We ran DD-RSH-CAM+SOC on Cd₂ThS₄ (space group #65) (on the lattice of Ca2ThS4) and found that its calculated smallest direct gap is 1.493 eV.
When Ti₂VC₃ (space group #164) is calculated with DFT (PBEsol), the in-plane ρλ product is 13.68 10⁻¹⁶ Ω m², the ρλ along the c-axis is 11.04 10⁻¹⁶ Ω m², the Poisson's ratio (Voigt–Reuss–Hill average) is 0.207, the polycrystalline P-wave velocity is 10.31 km/s, the polycrystalline transverse sound velocity is 6.269 km/s and the Θ_D (elastic) is 974.7 K.
We ran r²SCAN+D3(BJ) on In₆AlAs₆Sb (space group #160) (remark: doubtful: it includes the strain energy of another functional's geometry) and found that its formation energy from the elements is -0.34 eV/atom.
We ran DFT (PBEsol) on CaGeN2 (space group I-42d) and found that its formation energy from the elements is -0.79 eV/atom.
We ran r²SCAN+SOC on ZrFe₄Pd (space group #216) and found that its net magnetization is 1.59 μ_B/atom.
When Pt₂AgAu₅ (space group #139) is calculated with r2SCAN meta-GGA, the lowest ω_opt(Γ) (< 0 if imaginary) is 55.51 cm-1.
We ran MACE-MPA-0+D3(BJ) (machine-learned potential) on AgScS2 (space group P-4m2) and found that its formation energy from the elements is -1.13 eV/atom.
When HgAlSF (space group #156) is calculated with PET-MAD-S 1.6+D3(BJ) (machine-learned potential), the bulk elastic modulus is 20 GPa.